DFT results

P/ZrN(100) (single adatom, bare surface)
functional: r2SCAN+rVV10
remark: the program warned about an electronic state
shortest adatom–N bond length at the global-minimum site: 1.78 angstrom
Δz from the clean surface's topmost atom, at the most stable binding site: 1.54 angstrom
Bader charge at the lowest-energy site: -0.38 e
absolute value of the Hirshfeld-projected spin moment on the adatom, most stable site: 0.00 μB

Cr/AlN(101̄0) (single adatom, bare surface)
functional: r2SCAN+rVV10
nearest N neighbor distance in the transition-state geometry of the most favorable hop: 1.90 angstrom
height above the topmost atom of the clean surface at the saddle point of the lowest-barrier hop: 1.77 angstrom
Bader charge at the transition state for the most favourable hop: 0.41 e
absolute Hirshfeld spin moment of the adatom at the saddle point of the easiest hop: 4.14 μB

lone iron adatom on a hexagonal BN monolayer
functional: r2SCAN+rVV10
shortest adatom–N bond length at the global-minimum site: 2.21 angstrom
Δz from the clean surface's topmost atom, at the most stable binding site: 2.35 angstrom
Bader charge at the lowest-energy site: 0.12 e
absolute value of the Hirshfeld-projected spin moment on the adatom, most stable site: 3.93 μB

adsorbed Ga monomer on clean TaN(100) (cubic, distorted)
functional: rev-vdW-DF2
remark: a soft, vacancy-free slab, unlike the real crystal
shortest adatom–N bond length at the global-minimum site: 2.13 angstrom
Δz from the clean surface's topmost atom, at the most stable binding site: 1.61 angstrom
Bader charge at the lowest-energy site: -0.02 e
absolute value of the Hirshfeld-projected spin moment on the adatom, most stable site: 0.00 μB